{"formula": "CHCO* dissociation to CHC* + O* on O/Ru(0001) with an initial coverage of 11.8 O atoms/nm²", "case": "slab cell with a surface area of 1.02 nm²", "xc": "optB88-vdW//rev-vdW-DF2", "remark": "the same calculation in rev-vdW-DF2 missed its lab check on clean surfaces' barriers; an adsorbed state may be short-lived", "activation energy from the adsorbed reactant [eV]": 2.60}
{"formula": "H-elimination step cyclo[CH2CH2CH2CH2CH2CH2]* → cyclo[CH2CH2CH2CH2CH2CH]* + H* on an Mo(321) slab", "xc": "optB88-vdW//rev-vdW-DF2", "remark": "the same calculation in rev-vdW-DF2 missed its lab check", "activation energy from the adsorbed reactant [eV]": 0.70, "energy of the activated complex relative to the reactant in the gas phase [eV]": -0.06}